First-principles data

DFT-LDA predicts that Lu2Ge2O5 (P-3m1) has a reciprocal of the direction-averaged inverse hole effective mass of 1.594 m_e and a median optical transition energy of 4.879 eV.

PET-OMat-S+D3(BJ) (machine-learned potential) gives NaVN2 (Fd-3m) an E_f of -0.57 eV atom⁻¹.

r2SCAN meta-GGA gives V2MoSe6 (P1) (atomic ordering with P1 symmetry) (remark: doubtful: it includes the strain energy of another functional's geometry) a relative energy vs. C2/m ordering of -0.985 meV/atom.

r2SCAN meta-GGA gives W3Mo4 (Fmm2) a longest W–X distance (X = first-shell neighbor) of 2.744 Å.

GGA-PBEsol gives MgLa3N (Pmmm) (-2% biaxial strain in the (010) plane) a D(E) averaged from about 0.2 eV below to about 0.2 eV above E_F of 1.070 states/eV per atom, a strain energy of 4.940 meV/atom and a mean in-plane stress σ_∥ (positive = tensile) of -1.518 GPa.

r2SCAN meta-GGA gives Mn4Fe2InGa (Pmmm) a D(E) averaged from about 0.2 eV below to about 0.2 eV above E_F of 0.818 states/eV per atom, a spin polarization around the Fermi energy of -9.86 % and a maximum site-projected spin moment of 3.207 μ_B.

PET-OMAD-S (machine-learned potential) gives La3YSc2O6 (C2/m) (+1% uniaxial strain along [001]) an average volume per atom of 20.0 A^3/atom.

DFT-LDA gives EuGe2-type BaSi2 (ε_biax = +0.75% in the (11-20) plane) a D(E) averaged from about 0.2 eV below to about 0.2 eV above E_F of 0.325 states/eV per atom and an average electron speed at the Fermi level of 5.627 10⁵ m/s.

HSE06 hybrid DFT predicts that RuAsSe (P2_1/c) has a calculated bandgap energy of 1.32 eV.

GGA-PBEsol gives Ir3Ni3Cd2 (Pmmm) a D(E) averaged from about 0.2 eV below to about 0.2 eV above E_F of 1.339 states/eV per atom, a spin polarization around the Fermi energy of -1.10 %, an isotropic shear modulus μ (Hill approximation) of 68.86 GPa, an E_VRH of 187.1 GPa, a maximum site-projected spin moment of 0.067 μ_B and a Poisson's ratio (Voigt–Reuss–Hill average) of 0.358.

vdW-DF2 predicts that SrPdS (I41md) has an E_f of -1.36 eV atom⁻¹.

rVV10 predicts that VO2 (Fmm2) has a D(E) averaged from about 0.2 eV below to about 0.2 eV above E_F of 0.547 states/eV per atom, an average electron speed at the Fermi level of 1.628 10⁵ m/s, a spin polarization around the Fermi energy of -69.87 % and a maximum site-projected spin moment of 0.583 μ_B.